Calculated properties

GGA-PBEsol run on NiAgC4N4 (space group Cmcm) finished: magnetization M = 0.10 μB per atom
r²SCAN run on VRuO4 (space group Cmmm), lattice parameters set to TaRuO4 values finished: magnetization M = 0.48 μB per atom
r2SCAN+rVV10 run on IrNi5 (space group Cmmm) finished: magnetization M = 0.79 μB per atom
r2SCAN+rVV10 run on La2MnO4 (space group I4/mmm) finished: magnetization M = 0.00 μB per atom